Calculations on ZrSn₂S₂Te₂Se₂ in No. 12 with r²SCAN+D3(BJ) (remark: doubtful: it includes the strain energy of another functional's geometry) yield a formation enthalpy of -0.67 eV atom⁻¹. With vdW-DF2, we obtain for Ga₇AlS₈ in No. 156 a formation enthalpy of -0.81 eV atom⁻¹. Calculations on Mg2Pt9Ni in P4/mmm with PET-OMat-S (machine-learned potential) yield a formation enthalpy of -0.42 eV atom⁻¹. Calculations on Ba₂SnBi₅ in No. 107 with PET-OMat-S (machine-learned potential) yield a formation enthalpy of -0.42 eV atom⁻¹. With r2SCAN meta-GGA, we obtain for Al₂B₅N₄P₃ in No. 44 a formation enthalpy of -0.40 eV atom⁻¹. Calculations on ScGaO₃ in No. 15 with SevenNet-l3i5 (machine-learned potential) yield a formation enthalpy of -2.70 eV atom⁻¹. With WC, we obtain for AuCuIn₂ in No. 156 (remark: doubtful: it includes the strain energy of another functional's geometry) a formation enthalpy of 0.08 eV atom⁻¹. With PET-MAD-S 1.6 (machine-learned potential), we obtain for Zr₄IrZn₃ in No. 47 (remark: doubtful: it relaxed to a cell whose proportions differ from the given one's by over 8%) a formation enthalpy of -0.44 eV atom⁻¹. Calculations on PbHg₂SeTe₂ in No. 156 with DFT (PBEsol) yield a formation enthalpy of -0.13 eV atom⁻¹. With SevenNet-0 (machine-learned potential), we obtain for In₂AsSb in No. 129 (input structure in space group P4/nmm) a formation enthalpy of -0.01 eV atom⁻¹. Calculations on Sb₈SeS₅Te₆ in No. 6 with r²SCAN+D3(BJ) yield a formation enthalpy of -0.23 eV atom⁻¹. Calculations on In₅AlN₃P₃ in No. 156 with DFT (PBEsol) yield a formation enthalpy of -0.09 eV atom⁻¹. Measurements on TlCuSe (P4/nmm) find a formation enthalpy of -81.37 kJ/mol (298 K, EMF). With HSE06 hybrid DFT, we obtain for TlCuSe in No. 194 a formation enthalpy of -0.37 eV atom⁻¹. With DFT (PBEsol), we obtain for TaCo₄ in No. 87 (remark: doubtful: it relaxed to a cell whose proportions differ from the given one's by over 8%) a formation enthalpy of -0.09 eV atom⁻¹. Calculations on Al₂B₅N₄As₃ in No. 44 with DFT (PBEsol) yield a formation enthalpy of -0.27 eV atom⁻¹. Calculations on Cu₂ZnHfS₄ in No. 31 with HSE06 hybrid DFT yield a formation enthalpy of -0.94 eV atom⁻¹. Calculations on Zn₂InPN₄ in No. 82 with optB88-vdW yield a formation enthalpy of -0.57 eV atom⁻¹. With r2SCAN meta-GGA, we obtain for La2InTe in Imma (remark: doubtful: it includes the strain energy of another functional's geometry) a formation enthalpy of -1.15 eV atom⁻¹. With DFT (PBEsol), we obtain for ScB₂C in No. 51 a formation enthalpy of -0.47 eV atom⁻¹. Calculations on Hg₂Cd₆S₇Se in No. 156 with r2SCAN meta-GGA yield a formation enthalpy of -0.64 eV atom⁻¹. Calculations on Ta₅VCoSb in No. 25 with HSE06 hybrid DFT (remark: doubtful) yield a formation enthalpy of -0.07 eV atom⁻¹. Calculations on NaGaCr₂O₈ in No. 12 with HSE06 hybrid DFT yield a formation enthalpy of -1.63 eV atom⁻¹. Calculations on Hf2TiMoO8 in C2/m with DFT (PBEsol) yield a formation enthalpy of -3.01 eV atom⁻¹. With DFT-LDA, we obtain for Ga3AlBP5 in R3m a formation enthalpy of -0.31 eV atom⁻¹.